DFT results

HISS run on N on O's site in amorphous InGaZnO4 (cooled at 270 K/ps), at an O site originally bonded to Ga at 1.90 Å, Zn at 1.98 Å, Zn at 2.05 Å, In at 2.19 Å, Fermi level at the conduction band minimum, against ½N2 and ½O2 (remark: a learned potential made the glass; not checked against measurements, and a related check on crystals missed; one site in one model) finished: formation energy (charge +1) = 6.12 eV, formation energy (charge -1) = 3.75 eV
optB88-vdW//rev-vdW-DF2 run on CHCHCO adsorbed on Rh(211) (remark: the same calculation in rev-vdW-DF2 missed its lab check) finished: formation energy (against CH4(g), H2O(g) and H2(g)) = 2.94 eV
rev-vdW-DF2 run on Ru(CH3C(CH2)CC(CH2)CH3) adspecies on (10-11)-oriented Ru (remark: this method missed its lab check) finished: formation energy (against Ru(s), CH4(g) and H2(g)) = 5.06 eV
rev-vdW-DF2 run on CH3C(CH)N adsorbed on Mo(110) (remark: this method missed its lab check) finished: formation energy (against CH4(g), NH3(g) and H2(g)) = 1.01 eV
RPBE//rev-vdW-DF2 run on CH2CH2CH2CH2CH ring adsorbed on Ir(111) (remark: the same calculation in rev-vdW-DF2 missed its lab check) finished: formation energy (against CH4(g) and H2(g)) = 5.11 eV